First-principles data

Compound  Method  Remark  Ti-N distance in the transition state (breaking bond) [Å]  Magnitude of the transition state's imaginary frequency (rigid slab) [cm-1]  Net Bader charge on the adsorbate in the transition state [e]  Zero-point correction to the forward barrier [eV]
reaction Ti(CH3NCH2)(N(CH3)2)Cl2* → Ti(N(CH3)2)Cl2* + CH3NCH2* on Si/Ti-terminated Ti5Si3(0001)  rev-vdW-DF2  the program warned about an electronic state  2.65  101  -1.13  -0.02